Simulation summary

r2SCAN with HSE06's shift predicts that amorphous Al71La15Ba14 oxynitride with 32% N (remark: a learned potential made the glass) has a computed E<sub>Tauc</sub> of 4.02 eV and a refractive index at 633 nm of 1.921.
r2SCAN with HSE06's shift predicts that Bi<sub>19.6</sub>Ti<sub>11.8</sub>Pb<sub>7.8</sub>O<sub>60.8</sub> glass (remark: a learned potential made the glass) has a computed E<sub>Tauc</sub> of 3.42 eV and a refractive index at 633 nm of 2.379.